When AgAuMn<sub>2</sub>As<sub>2</sub> (P-4m2) is calculated with DFT (PBEsol), the formation energy is 0.13 eV per atom.
We ran PET-OMat-S (machine-learned potential) on CdHg<sub>2</sub>Zn<sub>5</sub>S<sub>8</sub> (Pm) and found that its formation energy is -0.60 eV per atom.
When Cu<sub>2</sub>NiPbS<sub>4</sub> (I-4) is calculated with DFT-LDA (remark: doubtful: it includes the strain energy of another functional's geometry), the formation energy is -0.36 eV per atom.
When Mn<sub>2</sub>OTe (P-6m2) is calculated with DFT (PBE) (remark: doubtful), the formation energy is -0.37 eV per atom.
When ScTi<sub>3</sub>O<sub>4</sub> (Cmmm) is calculated with DFT (PBEsol), the formation energy is -2.62 eV per atom.
When InVP2Br2 (P-6m2) is calculated with DFT-LDA, the formation energy is -0.46 eV per atom.
We ran LAK on TiV<sub>2</sub>NbS<sub>8</sub> (Cmm2) (remark: doubtful: it includes the strain energy of another functional's geometry) and found that its formation energy is -0.98 eV per atom.
When CoNi<sub>3</sub>Si<sub>8</sub> (Pmmm) is calculated with r²SCAN+rVV10 (remark: doubtful: it includes the strain energy of another functional's geometry), the formation energy is -0.42 eV per atom.
When Sn<sub>4</sub>GePb<sub>7</sub> (Cm) is calculated with SevenNet-0 (machine-learned potential), the formation energy is 0.20 eV per atom.
We ran MACE-MPA-0 (machine-learned potential) on HfTa3Se8 (I-42m) and found that its formation energy is -0.50 eV per atom.
We ran DFT (PBEsol) on BaPbTi2O6 (Amm2) and found that its formation energy is -2.80 eV per atom.
We ran DFT (PBEsol) on Hf<sub>2</sub>ZrTiO<sub>8</sub> (P-4m2) and found that its formation energy is -3.44 eV per atom.
We ran SevenNet-0 (machine-learned potential) on Cs2Sc2SO3 (R-3m) and found that its formation energy is -2.46 eV per atom.
When Nb<sub>4</sub>Zr<sub>2</sub>C<sub>3</sub> (C2/m) is calculated with r2SCAN meta-GGA, the formation energy is -0.62 eV per atom.
We ran PET-MAD-S 1.6 (machine-learned potential) on CsSbSe<sub>2</sub> (P2/c) and found that its formation energy is -0.83 eV per atom.
We ran DFT-LDA on Li<sub>2</sub>NbSbO<sub>6</sub> (R3) and found that its formation energy is -2.40 eV per atom.
When Ni<sub>2</sub>ZnO<sub>4</sub> (I4<sub>1</sub>/a) is calculated with DFT (PBEsol), the formation energy is -1.03 eV per atom.
When NiCuAl (Imm2) is calculated with WC (remark: doubtful: it includes the strain energy of another functional's geometry), the formation energy is -0.35 eV per atom.
We ran DFT (PBEsol) on MoSeTe (P-6m2) (remark: doubtful: it includes the strain energy of another functional's geometry) and found that its formation energy is -0.49 eV per atom.
When VMoSe<sub>3</sub>S (P3m1) is calculated with PBE+D3(BJ), the formation energy is -0.76 eV per atom.
We ran MACE-MPA-0 (machine-learned potential) on Sc<sub>2</sub>Ga<sub>2</sub>AlN<sub>5</sub> (R3m) and found that its formation energy is -0.99 eV per atom.
We ran PBE+D3(BJ) on H<sub>4</sub>AlNF<sub>4</sub> (I4/mcm) and found that its formation energy is -2.00 eV per atom.
When SmNiFeSn<sub>2</sub> (I-4m2) is calculated with DFT (PBEsol), the formation energy is -0.29 eV per atom.
When CoSnF<sub>6</sub> (Fm-3m) is calculated with r²SCAN+rVV10, the formation energy is -2.47 eV per atom.
We ran DFT-LDA on CdZn<sub>2</sub>SeTe<sub>2</sub> (Cm) and found that its formation energy is -0.46 eV per atom.
When PtGeO<sub>2</sub> (P4mm) is calculated with rev-vdW-DF2, the formation energy is -0.55 eV per atom.
We ran DFT (PBE) on YPtSb (F-43m) and found that its formation energy is -1.22 eV per atom.
We ran r2SCAN meta-GGA on WMo<sub>3</sub>STe<sub>7</sub> (Pm) (remark: doubtful: it includes the strain energy of another functional's geometry) and found that its formation energy is -0.28 eV per atom.
When a sheet of Sn<sub>2</sub>S<sub>3</sub>Se is calculated with r2SCAN meta-GGA, the formation energy is -0.46 eV per atom.
We ran DFT (PBE) on tribasic sodium phosphate (Na<sub>3</sub>PO<sub>4</sub>) (I-42m) and found that its formation energy is -2.15 eV per atom. Experimentally, Na3PO4 (P-421c) has a formation enthalpy of -2.4841 eV/atom (298 K).
We ran rSCAN on TiWGe2Si2 (C2) (remark: doubtful: it includes the strain energy of another functional's geometry) and found that its formation energy is -0.22 eV per atom.
We ran PW91 on Ca<sub>3</sub>TiCAs<sub>2</sub> (P-6m2) (remark: doubtful: it includes the strain energy of another functional's geometry) and found that its formation energy is -0.42 eV per atom.